Simulation summary

According to hybrid DFT (HSE06), Hf2RuGe2 (P4/mbm) has a theoretical Eg of 0.00 eV.
At the r2SCAN+SOC level, the (010) surface of Ca2PdCuAl4 (Amm2) (6.2 Å film) shows a theoretical Eg of 0.00 eV.
According to hybrid DFT (HSE06), the (010) surface of CaScNi2Al4 (Amm2) (8.0 Å film) has a theoretical Eg of 0.00 eV.
According to hybrid DFT (HSE06), NiCu2 (P-3m1) has a theoretical Eg of 0.00 eV.
According to hybrid DFT (HSE06), monoclinic HfNb2MoC4(010) (C2/m, monoclinic) (6.3 Å film) has a theoretical Eg of 0.00 eV.
According to hybrid DFT (HSE06), cubic Hf3VN4 (Pm-3m, cubic) (remark: not the ground state) has a theoretical Eg of 0.00 eV.
According to r2SCAN+SOC, NbRh3 (Pm-3m) has a theoretical Eg of 0.00 eV.
At the DFT (PBEsol) level, tetragonal MnAu5Al (P4/mmm, tetragonal) shows a theoretical Eg of 0.00 eV.
According to DFT (r2SCAN), Hg4Se3S (Cm) has a theoretical Eg of 0.00 eV.
According to HSEsol, monoclinic CuGe2P3(010) (Cc, monoclinic) (17.0 Å film) has a theoretical Eg of 0.24 eV. Experimentally, bulk CuGe2P3 (phase not stated) has a band gap of 0.9 eV (298 K).
According to hybrid DFT (HSE06), tetragonal Ba3Mg2Zn(110) (P4/mmm, tetragonal) (11.6 Å film) has a theoretical Eg of 0.00 eV.
At the hybrid DFT (HSE06) level, orthorhombic Mn6Rh5Pd(010) (Cmmm, orthorhombic) (19.1 Å film) shows a theoretical Eg of 0.00 eV.